First-principles data

Crystal & Symmetry & Theory & Remark & Energy of mixing from SiGe and TaGe in the F-43m structure [meV/atom] \\
\hline
TaSi$_3$Ge$_4$ & P$\bar{4}$3m & DFT-LDA & doubtful: it includes the strain energy of another functional's geometry & 141.0 \\